Simulation summary

* amorphous SiO2 with 4.1 OH per nm², band of the bend of OH bonded to Si (mixed with the Si-O stretch of OH bonded to Si; one mode per cell) at the reacting site after the step O-H* + O-SiCl3* → (O)2SiCl2* + HCl (earlier: SiCl4 binds at O-H and loses Cl as HCl), 1.5 nm² cell: PBEsol (remark: not checked against measurements; one small patch, and a learned potential made the glass; the product may have lower forms; rough, from few k-points) IR intensity per cell summed over both in-plane directions 350 km/mol
* H-passivated Si(111) surface with one H bonded to each top-layer Si, band of the Si-H stretch of SiH bonded to three Si (5 modes per cell) at the reacting site before the step Si-H* + Hf(NEtMe)4 → Si-Hf(NEtMe)3* + HNEtMe, simulation cell of 1.2 nm²: PBEsol (remark: not checked against measurements) surface-normal component of the infrared intensity per cell 58 km/mol